compound, case, theory, remark, result
"substrate-free HfO2 film 6 cation layers thick, cut parallel to the (110) plane of the tetragonal P42/nmc crystal", "HCl adsorbed on both surfaces at 2 per 26 Å² each, indexed to lattice parameters 3.6, 3.6 and 5.2 Å", r2SCAN+rVV10, the same calculation in HSE06 missed its lab check; it may have no barrier to the lower form; sensitive to the arrangement of H; only metastable; the k-mesh can miss a band edge, E_vac − E_VBM(bulk) averaged over both surfaces 8.91 eV
unsupported 8-cation-layer ZrO2 (110) slab cleaved from the monoclinic P21/c phase, "O → NH substitution, 3 per 39 Å² on each side", one-shot HSE06 on r2SCAN+rVV10 orbitals and geometries, this method missed its lab check; sensitive to the arrangement of H; the k-mesh can miss a band edge, E_vac − E_VBM(bulk) averaged over both surfaces 6.16 eV
a free-standing (110) film of 8 cation layers cut from polar orthorhombic (Pca21) Hf0.5Zr0.5O2, "polar axis c, Hf and Zr in alternate planes, with 3 HF taken up on each face per 37 Å² cell", r2SCAN+rVV10, not checked against measurements; sensitive to the arrangement of H; the k-mesh can miss a band edge, ionisation energy I (mean of top and bottom faces) 7.92 eV; electron affinity E_vac − E_C (avg. of both sides) 3.22 eV; calculated energy gap (counting any surface states) 4.71 eV